AlGa2P2Sb [Cm] by DFT (LDA) (remark: without LO-TO splitting) => highest zone-center phonon 433 cm⁻¹